Calculated properties

At the r2SCAN meta-GGA level, Y$_{3}$Mg$_{4}$ [P6$_{3}$/m, hexagonal] shows a N(E$_{F}$) of 0.81 per eV per atom.

At the r2SCAN meta-GGA level, V$_{6}$AuGa [Pm$\bar{3}$, cubic] shows a N(E$_{F}$) of 1.13 per eV per atom.

At the r2SCAN meta-GGA level, Sc4CBi2N [P-3m1] shows a N(E$_{F}$) of 0.46 per eV per atom.

According to r2SCAN meta-GGA, Sr2AgAu6Si [C2/m] has a N(E$_{F}$) of 0.36 per eV per atom.

According to r2SCAN meta-GGA, Ca$_{2}$Mg$_{5}$Zn$_{2}$Al [P4/mbm, tetragonal] has a N(E$_{F}$) of 0.47 per eV per atom.

At the r2SCAN meta-GGA level, MnCu$_{8}$Ga$_{2}$ [C2/m, monoclinic] shows a N(E$_{F}$) of 0.27 per eV per atom.

At the r2SCAN meta-GGA level, Pd$_{9}$CuSb$_{2}$ [P4/mmm, tetragonal] shows a N(E$_{F}$) of 0.59 per eV per atom.

At the r2SCAN meta-GGA level, Hf$_{3}$NiIr$_{2}$ZnAl$_{2}$ [Amm2, orthorhombic] shows a N(E$_{F}$) of 0.53 per eV per atom.

According to r2SCAN meta-GGA, Ba2In2Sn5 [P4/mmm] has a N(E$_{F}$) of 0.50 per eV per atom.

According to r2SCAN+rVV10, MnNbSe$_{4}$ [P2/m, monoclinic] has a N(E$_{F}$) of 0.35 per eV per atom.

According to r2SCAN meta-GGA, TiCo6As4 [P-6m2] has a N(E$_{F}$) of 0.41 per eV per atom.

At the r2SCAN meta-GGA level, BaAg$_{10}$In$_{2}$ [Fmmm, orthorhombic] shows a N(E$_{F}$) of 0.29 per eV per atom.

At the r2SCAN meta-GGA level, Na$_{4}$AuSn [Fmmm, orthorhombic] shows a N(E$_{F}$) of 0.38 per eV per atom.

According to r2SCAN meta-GGA, Sr$_{2}$Zn$_{2}$SnSi [P$\bar{6}$m2, hexagonal] has a N(E$_{F}$) of 0.23 per eV per atom.

According to r2SCAN meta-GGA, SmCuIn [P$\bar{6}$2m, hexagonal] has a N(E$_{F}$) of 0.50 per eV per atom.

At the r2SCAN meta-GGA level, BaCu5In2 [Immm] shows a N(E$_{F}$) of 0.43 per eV per atom.

At the r2SCAN meta-GGA level, CaLaNi$_{4}$Si$_{2}$ [P$\bar{6}$m2, hexagonal] shows a N(E$_{F}$) of 0.54 per eV per atom.

At the r2SCAN meta-GGA level, Y2RhPt3Si4 [P-4m2] shows a N(E$_{F}$) of 0.43 per eV per atom.

At the r2SCAN meta-GGA level, Sr$_{6}$Ca$_{3}$Ir [Cmcm, orthorhombic] shows a N(E$_{F}$) of 0.84 per eV per atom.

According to r2SCAN meta-GGA, Ce$_{3}$Ni$_{2}$Si$_{8}$ [Cmmm, orthorhombic] has a N(E$_{F}$) of 0.51 per eV per atom.

According to r2SCAN meta-GGA, Hf$_{2}$VNi$_{2}$Pd$_{2}$As$_{4}$ [Pm, monoclinic] has a N(E$_{F}$) of 0.26 per eV per atom.

At the r2SCAN meta-GGA level, PdAuSb [I4mm, tetragonal] shows a N(E$_{F}$) of 0.35 per eV per atom.

According to r2SCAN+rVV10, Sr$_{3}$Ca$_{4}$Bi$_{4}$ [Immm, orthorhombic] has a N(E$_{F}$) of 0.33 per eV per atom.

At the r2SCAN meta-GGA level, Sr$_{3}$Ni$_{4}$Cu$_{4}$ [I$\bar{4}$3m, cubic] shows a N(E$_{F}$) of 0.16 per eV per atom.